First-principles data

Task: estimate the r²SCAN-D4//ωB97X-D3(BJ) result for the gas-phase ion-pair formation e⁻ + RuHF2 → RuHF⁺ + F⁻ + e⁻ (remark: not checked against measurements).
Answer: minimum energy thermochemically required for the reaction at 0 K 10.59 eV

Task: estimate the r²SCAN+rVV10 result for anatase TiO2 with 1 Lu for Ti and 1 interstitial H in 8 formula units (lowest arrangement found, stress-free, space group Cm, the ideal anatase cell's axes a ≤ b) (remark: not checked against measurements; the cell is polar, so this may be a frozen ferroelectric's response; includes local shifts around the defects).
Answer: ionic dipole moment per unit volume from formal charges 4.4 μC/cm²

Q: What does r²SCAN+rVV10 give for wurtzite AlN with Sc on 45.8% of the cation sites (stress-free, one quasi-random Al26Sc22N48 cell)?
A: The √(C_33^D/ρ) is 8.03 km/s.

Task: estimate the RPBE//rev-vdW-DF2 result for the reaction Ru(C6H6)(chd)(g) + 5 CH3CH(CH3)OH(g) → Ru(s) + 5 CH3C(CH3)O(g) + 6 C2H4(g) (chd: 1,3-cyclohexadiene) (remark: this method missed its lab check, putting depositions too far uphill).
Answer: ΔE_elec of reaction 2.17 eV, thermodynamic driving force as ΔG of reaction at 200 °C, each gas at 1 bar -3.03 eV, thermodynamic driving force as ΔG of reaction at 300 °C, each gas at 1 bar -3.97 eV and thermodynamic driving force as ΔG of reaction at 400 °C, each gas at 1 bar -4.91 eV

Task: estimate the optB88-vdW on rev-vdW-DF2 geometries result for an ordered monolayer of the alcohol C12H26O (R-OH → RO* + H*, R = dodecyl, H* on a surface anion) on clean monoclinic HfO2(001) (grafting density 3.79 molecules/nm², 1 per simulation cell) (remark: this kind of calculation missed its lab check; such changes were mostly too negative).
Answer: coating-induced vacuum level shift without band bending -1.54 eV

Q: What does r²SCAN+rVV10 give for a Cl atom (bonded to Nb; Cl-Nb 2.33 Å; one of 4 alike) of intact adsorbed NbCl5 on H-terminated Si(100)-(2×1) (one H per dimer atom) (coverage = 0.85/nm2)?
A: The height along the surface normal, measured from the adsorbate-free slab's topmost heavy atom is 3.2 Å.

Task: estimate the rev-vdW-DF2 result for C2H5 adsorbed on the Si-terminated CoSi2(111) surface (remark: this method missed its lab check).
Answer: formation energy referenced to gas-phase CH4 and H2 0.73 eV

Q: What does RPBE give for a single Mo adatom on Cu(100) with Al in a quarter of its top layer (remark: the same calculation in r2SCAN+rVV10 missed its lab check on metal adatoms; the added element's arrangement is assumed)?
A: The ΔE_ads from the free atom (negative = exothermic) is -2.331 eV.

Q: What does HSE06-D3(BJ)//r²SCAN+rVV10 give for a neutral Be atom on Ga's site in clean GaN(0001)-2×2 with Ga adatoms (1.05 nm² cell) (remark: r2SCAN+rVV10 missed its lab check; includes a rearrangement of the surface; the polar slab has an unscreened field)?
A: The segregation energy from the fifth atomic layer to the top atomic layer (a site that bears an adatom) (negative if favourable) is -0.86 eV.

Task: estimate the ωB97M-V//ωB97X-D3(BJ) result for gaseous TiCp(NMe2) (name: (cyclopentadienyl)(dimethylamido)titanium).
Answer: Ti 3d character of the orbital vacated on vertical ionization 72 %, Ti 4s character of the orbital vacated on vertical ionization 21 % and rms radius of the orbital vacated by ionization without geometry relaxation 1.4 Å

Task: estimate the r²SCAN-D4//ωB97X-D3(BJ) result for the gas-phase ion-pair formation e⁻ + GaMeI2 → GaMeI⁺ + I⁻ + e⁻ (remark: not checked against measurements).
Answer: minimum energy thermochemically required for the reaction at 0 K 6.85 eV

Task: estimate the r²SCAN+rVV10 result for the etch step (*O)3Si(OH) + HI(g) → (*O)3SiI + H2O(g) (HI replacing OH) on α-cristobalite SiO2(101) with 4.9 single silanols per nm² (1.63 nm² cell).
Answer: d(Si–I) of the new bond in the product 2.44 Å

Task: estimate the transition-state theory on rev-vdW-DF2//r²SCAN+rVV10 result for tetrakis(dimethylamido)molybdenum adsorbed on a full inhibitor layer of bis(dimethylamino)dimethylsilane (bound by SiMe2(NMe2)2 → SiC4H12N* + C2H6N*; 1.1 per nm²) on clean TiN(100) surface (1.78 nm² surface unit cell) (remark: not checked against measurements; its electronic state is in doubt; with estimated vibrations).
Answer: log10(k_des/s⁻¹) for molecular desorption at 150 °C 12.7

Task: estimate the RPBE//rev-vdW-DF2 result for the reaction Sc(cyclo[CCHCHCHCH])CpCl* → ScCpCl* + cyclo[CCHCHCHCH]* on Al/Sc-terminated Al3Sc(111) (remark: this method puts whole depositions too far uphill).
Answer: reaction energy with each species adsorbed separately -0.07 eV

Task: estimate the transition-state theory on rev-vdW-DF2//r²SCAN+rVV10 result for the reaction [O]* + MoO2Cl2 → Cl* + [O]MoO2Cl* at a full inhibitor layer of acetic acid (bound by AcOH → C2H3O* + O* + ½ H2; 3.9 per nm²) on bare Mo(110) surface (in-plane cell area 1.54 nm², pressure of the gas 10 Pa) (remark: not checked against measurements; an unconfirmed saddle; with estimated vibrations).
Answer: decadic logarithm of the rate coefficient in s⁻¹ for reaction out of the adsorbed state at 400 °C 3.2

Q: What does PBE0-D3(BJ) give for gaseous GaCl2(OCH2CF3)?
A: The shortest center-to-ligand Ga-Cl distance is 2.095 Å, the longest Ga–Cl distance from central atom to ligand is 2.109 Å, the d(Ga-O), centre to ligand is 1.770 Å, the intrinsic atomic orbital charge on the central Ga is 0.98 e and the QTAIM charge on the central Ga is 1.72 e.